First-principles data

[rev-vdW-DF2] CH2CC on Al-terminated Al3Ti(110): sum of net atomic Bader charges over the adsorbate = -2.65 e, change in work function due to adsorption of one adsorbate per 1.4 nm² = -0.11 eV, highest adsorbate normal-mode frequency (harmonic approximation) = 3037 cm^-1
[LAK on r2SCAN geometries] non-crystalline Ga2O3, O atom (bonded to 3 Ga; 3.16 Å from the defect) at interstitial H (charge -1; as H on metal; nearest metals Ga at 1.5 Å, Ga at 2.7 Å, Ga at 2.9 Å, Ga at 3.1 Å and Ga at 3.4 Å) (remark: such values missed their lab check; a learned potential made the glass; usually not the lowest form at this charge): C_Q(¹⁷O) = 5.86 MHz
[r2SCAN+rVV10] amorphous SiO2 with 4.1×10¹⁴ OH/cm², reaction O-[C3H9Si]* + HfCp(NMe2)3 → O-Hf(C5H5)(NMe2)2* + [C3H9Si]NMe2 (HfCp(NMe2)3 = (cyclopentadienyl)tris(dimethylamido)hafnium) at a full inhibitor layer of (dimethylamino)trimethylsilane (bound by SiMe3(NMe2) + H* → SiC3H9* + C2H7N; 2.8 per nm²), less one molecule per cell,, 1.45 nm² surface unit cell (remark: not checked against measurements; one patch of a glass that a learned potential made; the slab has a lower form): transition-state energy relative to the separated reactants = 1.81 eV, transition-state energy relative to the adsorbed state = 2.58 eV, reaction energy to the adsorbed products, relative to the separated reactants = 0.71 eV, reaction energy from the separated reactants to the separated products = -0.23 eV
[r2SCAN on HSE06 geometries] hexagonal lanthanum(III) oxide [P-3m1], V_La-V_O complex, charge -2, spin 1/2, on the O site with 4 La at a mean 2.39 Å, about Cs symmetry, nucleus: La with 6 O at 2.35 to 2.66 Å, 4.02 Å from the atom with the most spin, mean of 2 alike (remark: the isotropic part lacks core polarization): ¹³⁹La isotropic hyperfine coupling constant = 279 MHz, lanthanum-139 axial hyperfine parameter b (with A∥ = a + 2b) = 24.7 MHz
[rev-vdW-DF2] Mo(C5H5)(CO)3H(cr), molecular solid, space group: P21/c, formula units per primitive cell: 4 (remark: this method missed its lab check on differences between like compounds; melting and decomposition are ignored; this method overstates metal-organics' vapor pressures, on average over tenfold; this functional's sublimation energies depend on the pseudopotentials): decadic logarithm of the saturation pressure p_sat in Pa at 0 °C = 0.0, decadic logarithm of the saturation pressure p_sat in Pa at 25 °C = 1.3, decadic logarithm of the saturation pressure p_sat in Pa at 50 °C = 2.4, decadic logarithm of the saturation pressure p_sat in Pa at 100 °C = 4.1, equilibrium sublimation temperature at p = 1 Torr = 316 K
[scalar-relativistic r2SCAN] an isolated pair of neutral H and Ru atoms, lowest electronic state found: energy separation of the two lowest-lying electronic configurations found at an internuclear distance of 1.2 Å = 0.34 eV, energy separation of the two lowest-lying electronic configurations found at an internuclear distance of 1.3 Å = 0.26 eV
[RPBE//rev-vdW-DF2] BF* dissociation to B* and F* on the Ru(0001) surface: intrinsic activation energy of the surface step, from the adsorbed reactant = 2.09 eV
[detailed balance with unit sticking on rev-vdW-DF2] SiH2Cl2 adsorbed on Si-terminated CoSi2(111) (remark: this method missed its lab check on binding energies): log₁₀ of the desorption rate coefficient in s⁻¹ at 200 °C = 12.5, log₁₀ of the desorption rate coefficient in s⁻¹ at 300 °C = 13.0, log₁₀ of the desorption rate coefficient in s⁻¹ at 400 °C = 13.3
[r²SCAN] Al adatom on Al-terminated D019 Al3Y(10-11), without reconstruction, thermodynamically most stable termination (remark: not checked against measurements; this ideal face wouldn't be stable in equilibrium): effective attempt frequency ν* (Vineyard) for migration across [010] = 3.0 THz, magnitude of the imaginary frequency at the saddle point, across [010] = 1.8 THz
[PBEsol on rescaled r2SCAN geometries] MoP [P-6m2], free-standing 1.75 nm thick (0001) film, 11 atomic layers, both faces P-terminated, 300 K, current along [1-100] (remark: not checked against measurements): ballistic conductance per width G/W at -0.2 eV relative to the Fermi level = 9.06 G₀/nm, ballistic conductance per width G/W at -0.1 eV relative to the Fermi level = 9.72 G₀/nm, ballistic conductance per width G/W at +0.1 eV relative to the Fermi level = 14.0 G₀/nm, ballistic conductance per width G/W at +0.2 eV relative to the Fermi level = 12.8 G₀/nm
[r²SCAN] Mg at the Σ5 (210)[001] symmetric tilt grain boundary in fcc Ir, substituting for Ir 1.9 Å from the boundary plane, one solute atom per 0.83 nm² (remark: this method missed its lab check): energy of the segregated solute minus that of the solute on a substitutional site in bulk Ir = -0.25 eV
[scalar-relativistic r2SCAN] isolated system of one neutral nickel atom and one neutral silver atom, lowest state found, impact parameter b = 0, vs. Ecm (remark: not checked against measurements): closest-approach distance at 1 eV = 1.835 angstrom, closest-approach distance at 3 eV = 1.729 angstrom, closest-approach distance at 10 eV = 1.544 angstrom, closest-approach distance at 30 eV = 1.327 angstrom, closest-approach distance at 100 eV = 1.067 angstrom, closest-approach distance at 300 eV = 0.830 angstrom
[HSE06 on r2SCAN geometries] amorphous In-Ga-Zn oxide (In:Ga:Zn = 1:1:4), Zn atom (bonded to 4 O; 3.49 Å from the defect) at an O vacancy holding one H (charge -1; as H on metal; the missing O was bonded to 1 In, 1 Ga and 1 Zn; nearest metals Ga at 2.0 Å, In at 2.1 Å, Zn at 2.4 Å, In at 3.2 Å and Zn at 3.5 Å) (remark: such values missed their lab check; a learned potential made the glass; it may ionize in a larger cell; metals trap two of the electrons, and in HSE06 such forms are almost never as stable as charge +1): C_Q (e²qQ/h) of ⁶⁷Zn = -29.4 MHz
[DD-PBE0 on HSE06 geometries] β-trisilicon tetranitride [P6_3/m], O_N-P_Si complex, charge +1, spin 1/2, on the N site with 3 Si at a mean 1.73 Å, about Cs symmetry, nucleus: Si with 4 N at 1.71 to 1.79 Å, 2.76 Å from the atom with the most spin, mean of 2 alike (remark: this charge is never the stable one; the isotropic part lacks core polarization): ²⁹Si Fermi contact term = -5.10 MHz, A_dip(²⁹Si) (A∥ = A_iso + 2A_dip) = -1.33 MHz
[ωB97M-V//ωB97X-D3(BJ)] gaseous Mo(dmae)2, name: bis(2-dimethylaminoethoxo)molybdenum (remark: a ground state's spin is unsure): ΔE(quintet → triplet) excluding zero-point energy = 0.11 eV
[scalar-relativistic r2SCAN] an isolated pair of neutral Al and V atoms, lowest electronic state found, relative to the separate atoms (remark: not checked against measurements): interaction energy at a separation of 0.45 Å = 878.4 eV, interaction energy at a separation of 0.5 Å = 647.5 eV, interaction energy at a separation of 0.6 Å = 381.3 eV, interaction energy at a separation of 0.7 Å = 244.8 eV
[r2SCAN-D4//ωB97X-D3(BJ)] gas-phase dissociative electron attachment e⁻ + GaCl(NEtMe) → Ga(NEtMe) + Cl⁻ (remark: not checked against measurements): thermodynamic threshold (T = 0 K) = -0.90 eV
[LAK on r2SCAN geometries] a-InGaZnO4 (low density, 5.24 g/cc), Zn atom (bonded to 4 O at 1.88 to 2.00 Å), undefected host, quenched structure no. 1 (remark: such values missed their lab check; a learned potential made the glass): C_Q (e²qQ/h) of ⁶⁷Zn = -16.3 MHz
[PBE0-D3(BJ)//ωB97X-D3(BJ)] gas-phase dissociative electron attachment e⁻ + Si(O)Me2 → SiMe2 + O⁻ (remark: not checked against measurements): thermodynamic threshold (T = 0 K) = 5.11 eV
[rev-vdW-DF2] amorphous Si2N2O at surface coverages of 1.7 nm⁻² for NH2, 3.4 nm⁻² for OH and 3.4 nm⁻² for NH, band of the symmetric N-H stretch of NH2 bonded to Si (2 modes per cell), 1.2 nm² supercell (remark: not checked against measurements; one small patch, and a learned potential made the glass): infrared intensity per cell for polarization perpendicular to the surface = 16 km/mol
[harmonic transition-state theory on rev-vdW-DF2] reaction HMe-amd* → Me-amd* + H* on Ru/Si-terminated CsCl-type RuSi(110), HMe-amd: N,N'-dimethylacetamidine, Me-amd: N,N'-dimethylacetamidinate (remark: this method missed its lab check on barriers): log10(k1/s⁻¹), forward step, T = 200 °C = 7.4, log10(k1/s⁻¹), forward step, T = 300 °C = 8.2, log10(k1/s⁻¹), forward step, T = 400 °C = 8.8, 300 °C reverse rate constant per site at unit coverages, log10(k/s⁻¹) = 4.8, log10 of the reactive sticking coefficient at 300 °C = 0.0
[PBEsol ΔSCF on r2SCAN+rVV10 geometries] hydroxylated monoclinic ZrO2(001), with 7.5 bridging OH per nm², surface O atom (bonded to 2 Zr, and to Hf of the adsorbate; 0.7 Å below the adsorbate-free surface's top heavy atom) beside the adsorbed product of the step O-H* + HfCl4 → O-HfCl3* + HCl, coverage 0.93 per nm² (remark: its lab check passed, but had no case like this; the product may have lower forms): O 1s binding energy (referenced to the vacuum level of the adsorbate-free surface, calibrated to one measured line) = 534.91 eV, O 1s binding energy shift relative to the substrate peak = -0.22 eV
[rev-vdW-DF2//r2SCAN+rVV10] Br-covered Cu(100) at a coverage of 11.8 Br atoms/nm², starting from the clean surface, reaction Br(g) → Br(surface), surface unit cell of 1.01 nm² (remark: r2SCAN+rVV10 missed its lab check; a rebuilt layer, which a real surface needn't reach): average reaction energy from zero to this coverage = -2.60 eV
[r²SCAN] θ-Al2O3 [C2/m], F on O's site next to a vacancy of O, in its lowest form at each charge (remark: not checked against measurements): Ω_rel for q = +1 with EF at the valence-band maximum = -0.8 Å^3, relaxation volume in charge state +1 with the Fermi level at the conduction band minimum = 6.4 Å^3, biaxial strain coefficient of the formation energy ((001) plane, tensile strain positive) in charge state +1, Fermi energy at the valence-band maximum = 48 meV/%, linear coefficient of E_f(ε) for uniaxial stress in the [100] direction, ε > 0 in tension, charge state +1, εF at the VBM = -14 meV/%
[ωB97X-D3(BJ)] product complex of the gas-phase ligand exchange Cu(acac)2 + AlH3 → CuH(acac) + AlH2(acac), doublet; acac: acetylacetonate: bond order (Mayer) of the additional O···Al bonding interaction between the reactants = 0.46, Hirshfeld charge of the first reactant fragment = 0.18 e, spin density summed over the first reactant's atoms = 0.66
[PBE0-D3(BJ) on r2SCAN+rVV10 geometries] hydrogenated amorphous silicon carbide (SiC:H) with 42% H (modelled as Si40C44H60), reaction Si-CH3 + HF → Si-F + CH4 of one molecule with one Si-CH3 bond, at one 1.88 Å bond picked as typical, with the attacked Si bonded to 4 C, and the leaving C to 3 H and 1 Si at angles of 106°, 108° and 120° to the bond (remark: not checked against measurements; the glass is a bond-switching model): energy of the molecular precursor state relative to the gas-phase molecule plus the empty glass = -0.24 eV
[r2SCAN + a Boltzmann size-effect model] anti-post-perovskite V3PN, (011) surface orientation, in-plane transport direction orthogonal to [100], no grain boundaries, purely diffuse surface scattering (remark: not checked against measurements; its bulk resistivity comes from a calculation that missed its lab check; the mean free path is too short for Boltzmann transport to be reliable): square-wire resistivity at 295 K and 5 nm linewidth = 111 uOhm cm, square-wire resistivity at 295 K and 10 nm linewidth = 93.8 uOhm cm, square-wire resistivity at 295 K and 20 nm linewidth = 85.8 uOhm cm
[r2SCAN on HSE06 geometries] diamond cubic Si [Fd-3m], B on Si's site next to interstitial Cr, charge 0, spin 5/2, about C3v symmetry, nucleus: Si with 4 Si at 2.34 to 2.46 Å and 1 Cr at 2.48 Å, 2.48 Å from the atom with the most spin, mean of 3 alike: N↑ − N↓ in the atom's Voronoi cell = 0.126 electrons
[r2SCAN + Kubo-Greenwood on PBEsol geometries] NiSi2 [Fm-3m], randomly placed Si atoms on Ni sites, 5.8 per 100 lattice sites, or 17% of the Ni sites, atoms at rest, averaged over directions (remark: not checked against measurements; a cell changed shape, which a film might not allow): ρ0 = 86.5 uOhm cm, residual resistivity per unit defect concentration = 15 μΩ cm per % of sites
[PBE0-D3(BJ)/SMD//B3LYP-D4 with no outer waters] formation of [Sc(C2H6O7P2)(H2O)5]⁺ from [Sc(H2O)7]³⁺ and C2H6O7P2²⁻ in aqueous solution with release of 2 H2O, ligand, in any protonation state: 1-hydroxyethane-1,1-diphosphonate (remark: the same calculation in ωB97M-V/SMD missed its lab check; the method's mean absolute error on like measurements is 8.8 log units): log10 of the stability constant at 25 °C = 23.3
[r2SCAN-D4//ωB97X-D3(BJ)] the gas-phase ion-pair formation e⁻ + VO2F → VO2⁺ + F⁻ + e⁻ (remark: not checked against measurements): thermodynamic threshold (T = 0 K) = 11.14 eV
[r²SCAN] rutile titania [P4_2/mnm], Zr_Ti, charge state 0 (remark: such values missed their lab check): initial-state O 1s BE shift vs. the perfect crystal (avg. of 6 atoms, 2.1 Å from defect center) = -0.12 eV, initial-state O 1s BE shift vs. the perfect crystal (avg. of 4 atoms, 3.5 Å from defect center) = -0.02 eV, initial-state O 1s BE shift vs. the perfect crystal (avg. of 3 atoms, 3.6 Å from defect center) = -0.05 eV